DFT results

| crystal | system | functional | remark | result |
|---|---|---|---|---|
| wet-etch step in which HF in water breaks the Si-C bond of the SiC or SiCO model cluster Si(OH)₃-CH₂SiH₃ | microsolvated by 4 additional H2O, c(etchant) = 1 mol/L, dissociative path | r2SCAN-D4/SMD//B3LYP-D4 | this method missed its lab check; the change with temperature is unreliable | log10 of the Eyring rate constant per bond (s⁻¹) at 80 °C and 1 M etchant -9.5 |
| a 6-atom Au cluster on bare ZrN(100) | lowest form found, unreacted with the surface | r2SCAN+rVV10 | this method missed its lab check; a larger cell may hold a lower, longer shape; the program warned about an electronic state | E_detach (one atom to an isolated adatom) 0.17 eV |
| amorphous Si₃N₄, surface groups: 4.3 NH₂/nm² + 4.3 NH/nm² | reaction tBuCOOH → O2CtBu* + H* (by O-H scission, opening one of the surface's Si-N bonds; tBuCOOH = pivalic acid), in-plane cell area 1.16 nm² | ωB97M-V//r2SCAN+rVV10 | r2SCAN+rVV10 missed its lab check on barriers; its edge-sharing tetrahedra may be unusually reactive; one patch of a glass that a learned potential made; the slab has a lower form | reaction barrier from the adsorbed state 0.39 eV; TS energy relative to separated reactants -0.63 eV |
| tetragonal (P42/nmc) Hf0.5Zr0.5O2 with Ga on 6.25% of the cation sites and F on 3.12% of the anion sites | stress-free, one quasi-random Hf15Zr15Ga2O62F2 cell | r²SCAN | not checked against measurements; the tetragonal cell is distorted, and is tetragonal only on average; the cell is held, and may deform if free | ε_∞ (mean) 4.76 |
| InMe3 adsorbed on θ-TaN(0001), with a full layer of NH in the places of the next N | adsorbed without dissociation, 1.12/nm² | vdW-DF2 | not checked against measurements; an idealized termination | E_slab+ads − E_slab − E_ads,free -0.58 eV |
| a-Ga₂O₃ | O atom (bonded to 3 Ga at 1.83 to 2.19 Å) (the lower in coupling of 2 such), defect-free, melt-quenched sample 3 | r²SCAN | such values missed their lab check; a learned potential made the glass | nuclear quadrupole coupling constant C_Q of ¹⁷O 4.36 MHz; EFG asymmetry parameter η 0.59 |
| dissociative ionization of gaseous AsOCl₂ into AsOCl + Cl⁺ + 2 e⁻ by electron impact | - | r2SCAN-D4//ωB97X-D3(BJ) | not checked against measurements | thermodynamic energy threshold E_thr at 0 K 14.55 eV |
| C2/m β-Ga₂O₃ with 5.56% S-for-O substitution (3.2×10²¹ dopants per cm³) | periodic array of neutral dopants, site beside 3 Ga (1 of them tetrahedral), at the undoped r2SCAN lattice, no spin-orbit coupling | HSE06 on r2SCAN geometries | not checked against measurements | E_C(doped) − E_C(undoped) with the host cores aligned 0.254 eV; CBM spectral weight 94 %; atom-projected weight of S at the conduction band edge E_C 3.0 % |
| sapphire (Al₂O₃) | complex of N incorporated on the O sublattice and Si incorporated on the Al sublattice, defect charge 0, C1 point symmetry | HSE06 at r2SCAN's lattice | - | length of the defect's Si-N bond 1.725 Å |
| surface reaction AlH₂Cl_ads → AlHCl_ads + H_ads on RhAl(110), Al/Rh termination | - | harmonic transition-state theory on r2SCAN+rVV10//rev-vdW-DF2 | the same calculation in rev-vdW-DF2 missed its lab check on barriers; an earlier saddle may be higher | log10 k_f(200 °C) in s⁻¹ 12.9; log10 k_f(300 °C) in s⁻¹ 12.9; log10 k_f(400 °C) in s⁻¹ 12.9; log10 of the reaction probability per gas-surface collision at 300 °C 0.0 |
| a-InGaZnO₄ cooled at a rate of 270 × 10¹² K/s | Ga atom (bonded to 5 O; 3.33 Å from the defect) at an O vacancy holding one H (charge -1; as H on metal; the missing O was bonded to 2 In and 2 Ga; nearest metals Ga at 2.1 Å, In at 2.4 Å, Ga at 2.4 Å, In at 2.8 Å and In at 3.2 Å) | HSE06 on r2SCAN geometries | such values missed their lab check; a learned potential made the glass; it may ionize in a larger cell; metals trap two of the electrons, and in HSE06 such forms are almost never as stable as charge +1; includes a lasting rearrangement of the glass | quadrupole interaction constant C_Q of the ⁷¹Ga nucleus 16.1 MHz |
| hydroxylated (101) surface of α-cristobalite SiO₂, 4.9 OH nm⁻², all single silanols | reaction O-MoCl2(OH)2* + H2O → O-MoCl(OH)3* + HCl (co-reactant's ligand exchange; following O-H* + MoCl5 → O-MoCl4* + HCl and then O-MoCl4* + H2O → O-MoCl3(OH)* + HCl and then O-MoCl3(OH)* + H2O → O-MoCl2(OH)2* + HCl; the grafted Mo is bonded to one O of the surface), in-plane supercell area 1.63 nm² | transition-state theory on HSE06-D3(BJ)//r2SCAN+rVV10 | r2SCAN+rVV10 missed its lab check on barriers; a lower path may exist; other bonds change too; the products lie above the transition state | base-10 logarithm of the per-site rate (s⁻¹, per free site) of barrier crossing from the gas at 1 Torr and 100 °C 1.4; base-10 logarithm of the per-site rate (s⁻¹, per free site) of barrier crossing from the gas at 1 Torr and 200 °C 1.4; base-10 logarithm of the per-site rate (s⁻¹, per free site) of barrier crossing from the gas at 1 Torr and 300 °C 1.4; base-10 logarithm of the per-site rate (s⁻¹, per free site) of barrier crossing from the gas at 1 Torr and 400 °C 1.4; log10(k/s⁻¹) from the adsorbed state at 100 °C 4.4; log10(k/s⁻¹) from the adsorbed state at 200 °C 6.1 |